AgAuCu3In (P3m1) | PET-OMat-S (machine-learned potential) | VRH shear modulus G: 19.16 GPa | Young's modulus E in the Hill approximation: 54.38 GPa | c11: 172.4 GPa | c12: 92.56 GPa | c13: 71.63 GPa | c33: 190.7 GPa
Sr3Bi2O4Te2 (R-3m) | HSE06+D3(BJ) | bulk modulus: 64 GPa